{"compound": "(110) PSi31 surface", "space_group": "I-43m, cubic", "method": "r²SCAN", "surface formation energy [J/m²]": 1.52}
{"compound": "(10-17) AgBrO2Sr2 surface", "space_group": "R-3m, rhombohedral", "method": "r2SCAN+rVV10", "surface formation energy [J/m²]": 0.69}
{"compound": "RuSi31", "space_group": "I-43m", "system": "(411) surface", "method": "r²SCAN", "surface formation energy [J/m²]": 1.52}
{"compound": "(111) AlSi31 surface", "space_group": "I-43m, cubic", "method": "r²SCAN", "surface formation energy [J/m²]": 1.58}